With r2SCAN meta-GGA, we obtain for TiO2 (titanium dioxide) (Pbcn, #60) a density of 4.29 g/cm³, an energy above competing phases of 16 meV/atom and a cohesive energy of 6.77 eV/atom. In the lab, TiO2 (phase not stated) shows a density of 4.23 g/cm³ (fully dense) and a cohesive energy of 1913 kJ/mol, or 6.609 eV per atom (atomisation enthalpy at 298 K).
With r2SCAN meta-GGA, we obtain for CaBeVN3 (P21/c) a density of 3.51 g/cm³, an energy above competing phases of 16 meV/atom and a cohesive energy of 5.41 eV/atom.
With r2SCAN meta-GGA, we obtain for ZrMnIr2 (P4/mmm) a density of 13.94 g/cm³, an energy above competing phases of -56 meV/atom, a cohesive energy of 6.57 eV/atom and a states at Fermi level of 0.29 per eV per atom.
Calculations on LuZrOsCu (P4/nmm, #129) with r2SCAN meta-GGA yield a density of 11.89 g/cm³, an energy above competing phases of 100 meV/atom, a cohesive energy of 5.86 eV/atom and a states at Fermi level of 0.67 per eV per atom.
With vdW-DF3-opt2, we obtain for AgAuIr2O4 (R-3m, #166) a density of 11.77 g/cm³ and an energy above competing phases of 312 meV/atom.
Calculations on MgSn2F6 (P21/c, #14) with r2SCAN meta-GGA yield a density of 3.63 g/cm³, an energy above competing phases of 27 meV/atom and a cohesive energy of 4.35 eV/atom.
With r2SCAN+rVV10, we obtain for K3O(NO2) (Pmm2, #25) a density of 2.21 g/cm³, an energy above competing phases of 73 meV/atom and a cohesive energy of 3.38 eV/atom.
Calculations on ThPtGe (P63/mmc, #194) with r2SCAN meta-GGA yield a density of 12.65 g/cm³, a cohesive energy of 6.36 eV/atom and a states at Fermi level of 0.42 per eV per atom.
With r2SCAN meta-GGA, we obtain for YRhSi (I41md, #109) a density of 6.20 g/cm³, an energy above competing phases of 65 meV/atom, a cohesive energy of 5.79 eV/atom and a states at Fermi level of 0.49 per eV per atom.
With DFT (PBE), we obtain for MgPd2Bi (Fm-3m, #225) a density of 9.80 g/cm³, an energy above competing phases of 44 meV/atom, a cohesive energy of 3.34 eV/atom and a states at Fermi level of 0.32 per eV per atom.
With r2SCAN meta-GGA, we obtain for CaFe2AsP (P4/mmm, #123) a density of 4.92 g/cm³, an energy above competing phases of 47 meV/atom, a cohesive energy of 4.20 eV/atom and a states at Fermi level of 0.14 per eV per atom.
Calculations on LiMn2AsO6 (P1, #1) with r2SCAN+U yield a density of 4.77 g/cm³ and an energy above competing phases of 27 meV/atom.